Computed values

aqueous cleavage of the Si-F bond of Si(OSiH3)3-F (a cluster model of fluorinated SiO2) by OH⁻, 3 further explicit waters, etchant at 1 mol/L, associative path
functional: LC-ωPBE-D3(BJ)/SMD//B3LYP-D4
remark: this method missed its lab check; rough, as its top isn't a saddle
overall free-energy barrier ΔG‡ (25 °C, largest climb from the reactants or any earlier minimum): 46.9 kJ mol⁻¹
decadic logarithm of the Eyring–Polanyi rate per bond in s⁻¹ at 25 °C with etchant at 1 mol dm⁻³: 4.6

a-In–Ga–Zn–O with cation ratio In:Ga:Zn = 3:2:1, In atom (with a share of the trapped electrons; neighbours O at 2.13, 2.23, 2.26 and 2.34 Å; nearest metal In at 2.85 Å; 2.78 Å from the defect) at interstitial H (charge -1; as a hydroxyl; nearest metals Zn at 2.6 Å, Ga at 2.6 Å, In at 2.8 Å, Ga at 2.9 Å and Zn at 3.3 Å)
functional: LAK on r2SCAN geometries
remark: such values missed their lab check, which had only other elements; a learned potential made the glass; metals trap two of the electrons, and in HSE06 such forms are almost never as stable as charge +1; includes a lasting rearrangement of the glass
quadrupole coupling constant C_Q of ¹¹⁵In: -281 MHz
electric field gradient asymmetry parameter: 0.09

isolated slab with 8 metal-atom layers built from bulk P42/nmc HfO<sub>2</sub> in the (112) orientation, indexed on a 3.6 × 3.6 × 5.2 Å cell, with 4 H2O taken up on each face per 36 Å² cell
functional: r2SCAN+rVV10
remark: not checked against measurements; it may have no barrier to the lower form; only metastable
surface stress f along the 5.04 Å cell axis (f > 0 for tension): -1.94 N/m
transverse surface stress (90° to the 5.04 Å cell axis, tensile > 0): 0.25 N/m
shear surface stress abs(f<sub>12</sub>) (axis 1 along the 5.04 Å lattice vector): 1.07 N/m

Mg1 O1 [Fm-3m], magnesium vacancy defect (Vac<sub>Mg</sub>), in its lowest form at each charge
functional: HSE06
remark: not checked against measurements
E<sub>f</sub>(strained) − E<sub>f</sub>(unstrained) for q = -2 at E<sub>F</sub> = E<sub>VBM</sub>, hydrostatic ΔV/V<sub>0</sub> = -1.5%: 70 meV
E<sub>f</sub>(strained) − E<sub>f</sub>(unstrained) for q = -2 at E<sub>F</sub> = E<sub>VBM</sub>, hydrostatic ΔV/V<sub>0</sub> = +1.5%: -74 meV
strain-induced change in formation energy of the defect in charge state -2 with the Fermi level at the valence band maximum, most favourable orientation, (001) biaxial strain of -2%: -11 meV
strain-induced change in formation energy of the defect in charge state -2 with the Fermi level at the valence band maximum, most favourable orientation, (001) biaxial strain of +2%: -223 meV
change in defect formation energy at -1% strain under uniaxial stress along [110] for charge state -2, most favorable orientation, Fermi level at the VBM: -38 meV
change in defect formation energy at +1% strain under uniaxial stress along [110] for charge state -2, most favorable orientation, Fermi level at the VBM: -126 meV

planar-constrained hexagonal h-AlN doped with Zr on 12.5% of cation sites and charge-balanced by 4.17% cation vacancies, stress-free, one quasi-random Al40Zr6N48 cell
functional: HSE06 on r2SCAN+rVV10 geometries
remark: not checked against measurements
energy relative to the wurtzite-type (B4) structure: 142.4 meV per formula unit

OH-terminated amorphous Al<sub>2</sub>O<sub>3</sub> (7.2 OH nm⁻²), reaction C6H5S* + H2 → PhSH + H* at a full inhibitor layer of benzenethiol (bound by PhSH + OH* → C6H5S* + H2O; 2.7 per nm²), 1.11 nm² cell
functional: HSE06-D3(BJ)//r2SCAN+rVV10
remark: r2SCAN+rVV10 missed its lab check on layers' densities and losses; one patch of a glass that a learned potential made; the reference surface relaxed to a lower form; the slab has a lower form
energy of the adsorbed products relative to the separated reactants: 0.72 eV
ΔE<sub>r</sub> for non-interacting reactants going to non-interacting products: 1.91 eV
energy cost of desorbing the volatile by-product: 1.18 eV

gas-phase dissociation InMe2(nPr)⁺ → InMe(nPr)⁺ + CH3
functional: ωB97M-V//ωB97X-D3(BJ)
remark: not checked against measurements
energy of dissociation at 0 K: 0.83 eV

gaseous Si(CF3)F2, name: difluoro(trifluoromethyl)silicon
functional: r2SCAN-D4//ωB97X-D3(BJ)
remark: not checked against measurements
vertical IP: 10.05 eV
adiabatic ionization potential: 8.96 eV
electron affinity at the fixed neutral geometry: 1.63 eV
VDE of the anion: 3.09 eV

layer of adsorbed SiF on Si-terminated HfSi(210) (lattice parameters b < c < a), 1.07 nm² cell
functional: rev-vdW-DF2
remark: not checked against measurements
ΔE<sub>f</sub> per adsorbate at θ = 15.0 nm⁻² (ref. HF(g), SiH<sub>4</sub>(g), H<sub>2</sub>(g)): -1.00 eV

aqueous cleavage of the Si-O bond of Si(OH)3-OSiH3 (a cluster model of SiO2) by water (helped by acetic acid), 3 further explicit waters, etchant at 1 mol/L, associative path
functional: ωB97M-V/SMD//B3LYP-D4
remark: this method missed its lab check; the change with temperature is unreliable
overall free-energy barrier ΔG‡ (80 °C, largest climb from the reactants or any earlier minimum): 91.1 kJ mol⁻¹
decadic logarithm of the Eyring–Polanyi rate per bond in s⁻¹ at 80 °C with etchant at 1 mol dm⁻³: -0.6

single Cu adatom on a pseudomorphic Zn bilayer on Cu(111)
functional: transition-state theory on RPBE with r2SCAN+rVV10's prefactor
remark: not checked against measurements; the adatom is metastable, as it's lower once it enters or rearranges the surface; the added element's arrangement is assumed; only a scale, as the barrier is under 3 kT
single-path hopping rate in the most favorable direction at 25 °C: 5.2e+11 s⁻¹
single-path hopping rate in the most favorable direction at 100 °C: 7.1e+11 s⁻¹
single-path hopping rate in the most favorable direction at 250 °C: 1e+12 s⁻¹
single-path hopping rate in the most favorable direction at 400 °C: 1.2e+12 s⁻¹

clean (0001) surface of ruthenium, F atom (bonded to 3 Ru of the surface; one of 3 alike) of reacted ClF3 (split into Cl (on Ru) and 3 × F (on Ru)), coverage 0.99 per nm²
functional: PBEsol ΔSCF on r2SCAN+rVV10 geometries
remark: its lab check passed, but had no case like this; other products may be lower
E<sub>B</sub>(F 1s) (E<sub>F</sub> = 0, calibrated to one experimental line): 683.34 eV

gaseous TeH(OMe)⁺, doublet, cation of: hydrido(methoxo)tellurium
functional: ωB97X-D3(BJ)
zero point energy (ZPE): 1.327 eV
lowest harmonic frequency: 25 cm⁻¹
highest ν<sub>harm</sub>: 3207 cm⁻¹

a free-standing (100) film of 5 cation layers cut from body-centred tetragonal (P42/mnm) ZnO, indexed on a 5.5 × 5.5 × 3.3 Å cell, bare
functional: r2SCAN on r2SCAN+rVV10 geometries
remark: not checked against measurements
surface energy γ (mean of both faces): 0.77 J/m2
formation energy E<sub>f</sub> with respect to bulk wurtzite (P63mc): 236.9 meV per cation
energy of the crystal that it was cut from relative to the bulk wurtzite (P63mc) phase: 65.5 meV per cation
vacuum-level difference ΔE<sub>vac</sub> between the two sides (absolute value): 0.00 eV

solid Ga(py)Cl3, molecular crystal, space group P21/c, 4 formula units per primitive cell
functional: rev-vdW-DF2
remark: this method missed its lab check on differences between like compounds; this functional's sublimation energies depend on the pseudopotentials
magnitude of the static lattice energy (vibrations neglected): 114.0 kJ mol⁻¹
Δ<sub>sub</sub>H at 298 K (approximated by static Δ<sub>sub</sub>E − 2RT): 109.0 kJ mol⁻¹
negative of the intermolecular lattice energy: 122.7 kJ mol⁻¹
molecular relaxation energy (gas-phase minimum minus isolated molecule at its crystal geometry): -8.7 kJ mol⁻¹

β-Ga<sub>2</sub>O<sub>3</sub>, aluminum interstitial (Al<sub>i</sub>), with the pure elements as reservoirs
functional: r2SCAN with HSE06 band edges
remark: a lower state may be missing; an unsure finite-size correction; not checked against measurements
formation energy with the Fermi level at midgap: -3.06 eV
equilibrium charge state for a mid-gap Fermi level: 3 e

one hydrogen atom introduced into the amorphous WSi<sub>2</sub> structure, mean over cells, most stable site half filled in equilibrium with ideal H2 gas
functional: RPBE on rescaled r2SCAN geometries
remark: not checked against measurements; a cell of the glass isn't fully settled; a learned potential made the glass
decimal logarithm of the gas-phase pressure in bar at 25 °C: 12.2
decimal logarithm of the gas-phase pressure in bar at 100 °C: 11.1
decimal logarithm of the gas-phase pressure in bar at 400 °C: 9.1

ion-pair production in the gas phase (e + SiH(NH<sub>2</sub>)<sub>3</sub> → Si(NH<sub>2</sub>)<sub>3</sub>⁺ + H⁻ + e)
functional: r2SCAN-D4//ωB97X-D3(BJ)
remark: not checked against measurements
thermochemical threshold at 0 K: 8.61 eV

gas-phase ion-pair formation e⁻ + Ti(vinyl)Cl3 → TiCl3⁻ + C2H3⁺ + e⁻
functional: B2GP-PLYP-D3(BJ)//ωB97X-D3(BJ)
remark: not checked against measurements
thermochemical threshold at 0 K: 9.31 eV

wurtzite AlN [P6<sub>3</sub>mc], arsenic on the aluminum site (As<sub>Al</sub>)
functional: G0W0@r2SCAN + r2SCAN relaxation energies
remark: the host's gap may be too narrow; not converged with the cell's size; not checked against measurements
(+2/0) charge transition level above the VBM: 3.54 eV

a-In–Ga–Zn–O with cation ratio In:Ga:Zn = 1:3:2, O atom (bonded to 1 In, 1 Ga and 2 Zn; 2.58 Å from the defect) at interstitial H (charge -1; as H on metal; nearest metals Zn at 1.8 Å, In at 1.9 Å, Ga at 2.7 Å, In at 3.2 Å and Ga at 3.2 Å)
functional: r²SCAN
remark: not checked against measurements; a learned potential made the glass; usually not the lowest form at this charge; without the cell's charged background, about 0.2 eV higher per unit of positive charge; with the core hole its sign may differ
initial-state O 1s core-level shift (CLS) from the mean O binding energy in the defect-free film: -0.33 eV
ΔE<sub>B</sub>(O 1s, initial state) with respect to the same site in the defect-free cell: -0.40 eV

elementary step BC* → C* + B* over Mo(110)
functional: rev-vdW-DF2
remark: this method missed its lab check
reaction barrier measured from the adsorbed reactant: 1.26 eV

AlCl3 adsorbed on TiN(111), with a full layer of O in the places of the next N, and H on one O in three, coverage 1.08 per nm², intact
functional: r2SCAN+rVV10
remark: not checked against measurements; an idealized termination; counts from the monomer, though the vapour can be largely dimers
E<sub>ads</sub> (negative for stable adsorption): -2.54 eV

one F atom replacing one O atom in amorphous Ga-Zn oxide (Ga:Zn atomic ratio 1:5), at an O site originally bonded to Ga at 1.82 Å, Zn at 1.94 Å, Zn at 2.07 Å, Zn at 2.11 Å
functional: r²SCAN
remark: a learned potential made the glass; not checked against measurements; one site in one model
ΔE<sub>rxn</sub> of O vacancy filling (½F<sub>2</sub> reference, charge 0 → +1, E<sub>F</sub> = E<sub>C</sub>, negative when favored): -4.26 eV
ΔE<sub>rxn</sub> of O vacancy filling (½F<sub>2</sub> reference, charge +2 → +1, E<sub>F</sub> = E<sub>C</sub>, negative when favored): -4.51 eV